DFT results

Ba2Pt6GaSi (R-3m) was studied in r²SCAN, where its states at Fermi level with spin-orbit coupling equals 0.50 per eV per atom.